Simulation summary

HgPbSeTe in R3m
functional: PBEsol
remark: without LO-TO splitting
ω$_{max}$(Γ): 124 1/cm

CGa$_2$S in P3m1, +2% (0001) biaxial strain
functional: PBE
remark: without LO-TO splitting
ω$_{max}$(Γ): 615 1/cm

Cl$_3$Cu$_4$I in P-43m
functional: GFN1-xTB (tight binding)
remark: without LO-TO splitting
ω$_{max}$(Γ): 238 1/cm

skutterudite IrSb$_3$, -2.4% [111] uniaxial strain, lateral dimensions fixed
functional: PBEsol
remark: without LO-TO splitting
ω$_{max}$(Γ): 225 1/cm

InNb$_6$Si in Pm-3
functional: MACE-MPA-0 (machine-learned potential)
remark: without LO-TO splitting
ω$_{max}$(Γ): 211 1/cm

PtNiAl3 in P3m1
functional: PBE
remark: without LO-TO splitting
ω$_{max}$(Γ): 372 1/cm

α-O$_3$W in P4/nmm, +1.5% (001) biaxial strain
functional: PET-OMat-S (machine-learned potential)
remark: doubtful: the result may have an error that comes from the set-up or the analysis; without LO-TO splitting
ω$_{max}$(Γ): 660 1/cm

O$_4$TiW in C2/m
functional: MACE-MPA-0 (machine-learned potential)
remark: without LO-TO splitting
ω$_{max}$(Γ): 640 1/cm